Computed values

* Al4BSb2As3 (Imm2, #44): PBE+D4 (remark: doubtful: it includes the strain energy of another functional's geometry) energy of mixing ΔE_mix (reference states: Al4BSb5 and Al4BAs5, both in space group Imm2) 34.28 meV/atom